1. amorphous SiO2 with 4.1 OH per nm², methoxo(methyl)bis(methylcyclopentadienyl)hafnium adsorbed on a full inhibitor layer of trimethoxy(propyl)silane (bound by Si(nPr)(OMe)3 + H* → SiC5H13O2* + CH4O; 2.8 per nm²), 1.45 nm² cell, gas at 10 Pa: transition-state theory on r2SCAN+rVV10 (remark: not checked against measurements; one patch of a glass that a learned potential made; the slab has a lower form; with estimated vibrations) log10 of the equilibrium fractional coverage by the intact molecule, ignoring reactions (250 °C) -9.1